Calculated properties

Compound; Space group; Method; Lowest Γ-point phonon frequency excluding acoustic modes (imaginary reported as negative) [1/cm]
Mo4 Nb3 Ru2; P3̄m1; GGA-PBEsol; 114.2